## Cu-for-Si substitution at the (103)[010] symmetric tilt grain boundary in WSi2 with the C11b structure, site of lowest segregation energy, one solute atom per 1.00 nm²
r2SCAN results
minimum Cu-Si distance from the solute: 2.55 Å
minimum Cu-W distance from the solute: 2.65 Å
Bader charge of solute Cu: -0.16 e
Cu solute Voronoi volume: 13.5 Å³